{"formula": "the reaction RhCp(CO)2(g) + 15/2 H2(g) → Rh(s) + 2 CO(g) + 5 CH4(g)", "xc": "optB88-vdW//rev-vdW-DF2", "remark": "this method missed its lab check, putting depositions too far uphill", "reaction energy (electronic) [eV]": -4.71, "free energy change of the reaction at 200 °C, 1 bar of each gas [eV]": -3.15, "free energy change of the reaction at 300 °C, 1 bar of each gas [eV]": -3.05, "free energy change of the reaction at 400 °C, 1 bar of each gas [eV]": -2.91}
{"formula": "reaction Ru(CH2CHCHCH2)(PhEt)(g) + 11/3 O3(g) → Ru(s) + PhEt(g) + 4 CO2(g) + 3 H2O(g)", "case": "PhEt: ethylbenzene", "xc": "optB88-vdW//rev-vdW-DF2", "remark": "this method missed its lab check, putting depositions too far uphill", "reaction energy (electronic) [eV]": -29.36, "free energy change of the reaction at 200 °C, 1 bar of each gas [eV]": -31.51, "free energy change of the reaction at 300 °C, 1 bar of each gas [eV]": -31.99, "free energy change of the reaction at 400 °C, 1 bar of each gas [eV]": -32.47}
{"formula": "the reaction Mo(acac)3(g) + 9/2 HCHO(g) → Mo(s) + 9/2 C2H2(g) + 21/2 CO(g) + 21/2 H2(g)", "case": "acac: acetylacetonate", "xc": "RPBE//rev-vdW-DF2", "remark": "this method missed its lab check, putting depositions too far uphill", "reaction energy (electronic) [eV]": 19.98, "free energy change of the reaction at 200 °C, 1 bar of each gas [eV]": 3.49, "free energy change of the reaction at 300 °C, 1 bar of each gas [eV]": 0.65, "free energy change of the reaction at 400 °C, 1 bar of each gas [eV]": -2.20}